Calculated properties

Within r2SCAN, Nb2TaTiN4 (space group P3m1) (+3% biaxial strain in the (0001) plane) is found to have a DOS within ~0.2 eV of EF of 0.324 states/eV per atom, an energy relative to the unstrained structure of 40.63 meV/atom and an average in-plane stress (tensile positive) of 19.90 GPa.

Within r2SCAN, SnHg4GeSe8 (space group C2) is found to have a V/N of 28 Å³ per atom.

Within r²SCAN+D3(BJ), ZrHf2WS5Se3 (space group Pm) is found to have a mean bond length between the Zr site and its 6 nearest neighbours of 2.594 Å.

Ru4Ge3C (space group R3) (+1.5% uniaxial strain along [0001]) was studied in PBE, where its lowest q = 0 optical phonon frequency ν_opt (minus sign if imaginary) equals 114.3 cm^-1.

Within PBE, MoTiCa2O6 (space group I4/m) (on the lattice of Sr2TiMoO6) is found to have a DOS within ~0.2 eV of EF of 0.408 states/eV per atom and a spin polarisation of the electronic states near the Fermi level of 24.95 %.

A 2D slab of AlN was studied in PBEsol, where its conduction band minimum below the vacuum level equals 2.5 eV.

VHfN2F2 (space group Pm) was studied in PW91, where its magnetization M equals 0.2 Bohr magnetons per atom.

Within PBE, SnZnMgSiO6 (space group R3) (on the lattice of MgZnGeSiO6) is found to have an average nearest-neighbor distance of 1.857 Å and a mean bond length between the Sn site and its 6 nearest neighbours of 2.055 Å.

Within LDA, Au2Bi2PNCl2 (space group R3m) is found to have a DOS within ~0.2 eV of EF of 0.339 states/eV per atom.

Within PET-OMAD-S (machine-learned potential), Zn4S3O (space group Cm) (+2.4% biaxial strain in the (010) plane) is found to have an energy relative to the unstrained structure of 9.233 meV/atom and an average in-plane stress (tensile positive) of 3.510 GPa.

Within PBEsol, IrOTe (space group P3m1) is found to have a DOS within ~0.2 eV of EF of 1.072 states/eV per atom and a Fermi velocity averaged over the Fermi surface of 2.272 10⁵ m/s.

Within PW91, Pb3Se2Te (space group P-3m1) (-1.5% biaxial strain in the (0001) plane) is found to have a lowest q = 0 optical phonon frequency ν_opt (minus sign if imaginary) of 33.97 cm^-1.